Computed values

PET-MAD-S 1.6 (machine-learned potential) run on Hf2RuRh in Fm-3m, neutral H interstitial (H_i), supercell size: 32 atoms, reference: pure elements finished: formation enthalpy = 0.1 eV
rMS-RPBEl run on Pd3Ag in Pm-3m, (111) surface, 9.0 Å film finished: near-Fermi-level density of states (DOS, window half-width ≈ 0.2 eV) = 1.183 states/eV per atom
r2SCAN+D3(BJ) run on ZrSnTe4 in P2/m finished: mean layer spacing = 6.679 Å
r2SCAN+SOC run on BaCa in P4/nmm finished: near-Fermi-level density of states (DOS, window half-width ≈ 0.2 eV) = 1.048 states/eV per atom, mean magnitude of the group velocity on the Fermi surface = 2.296 10⁵ m/s
rVV10 run on Li2HOCl in P4mm finished: K_0 = 30 GPa
r2SCAN meta-GGA run on Fe2RuCo5Ni2 in Cm finished: near-Fermi-level density of states (DOS, window half-width ≈ 0.4 eV) = 0.876 states/eV per atom, spin polarisation in the vicinity of the Fermi level = -53.91 %, largest single-site spin moment (m_max) = 2.777 μ_B
DFT-LDA run on ordered Si0.5Ge0.3125Sn0.1875 in Cm, Ga substitutional on Si (GaSi) (site 7 of 8), sublattice concentration 1/16 finished: near-Fermi-level density of states (DOS, window half-width ≈ 0.4 eV) = 0.098 states/eV per atom
PET-OMat-S (machine-learned potential) run on LaAuZn2Ge in I4mm finished: wavenumber of the lowest-lying optical phonon at the Brillouin zone centre (negative if imaginary) = 60.92 1/cm
DFT-LDA run on Ge2SnF8 in C2/m, H substitutional on F (HF) (site 3 of 3), sublattice concentration 1/24 finished: calculated largest E_g near the Fermi energy = 3.344 eV, calculated energy separation between the highest filled and lowest empty states = 3.344 eV
EAM (force field) run on MoSi2-type Au2Al(101) surface in I4/mmm, film thickness 15.6 Å finished: surface energy = 1.1 J/m^2
r2SCAN meta-GGA run on SnTaO3(100) surface in C2, film thickness 10.3 Å finished: calculated lowest direct band-gap energy E_dir = 1.123 eV
rev-vdW-DF2 run on GeI2 in P-3m1, atomically thin sheet, 1L nanosheet finished: conduction band minimum below the vacuum level = 3.9 eV
r2SCAN+D3(BJ) run on TaIrSi in Pnma, (001) surface, 14.5 Å film finished: surface energy = 3.6 J/m^2
r2SCAN+SOC run on Sc6Te2Se(010) surface in C2/m, film thickness 7.6 Å (remark: doubtful: it includes the strain energy of another functional's geometry) finished: surface energy = 1.2 J/m^2
r2SCAN meta-GGA run on Ag3Sn(0001) surface in P63/mmc, film thickness 9.5 Å finished: near-Fermi-level density of states (DOS, window half-width ≈ 0.2 eV) = 0.251 states/eV per atom
PET-OMat-S (machine-learned potential) run on BaNi3 in P63/mmc finished: ΔH_f = 0.0 eV atom⁻¹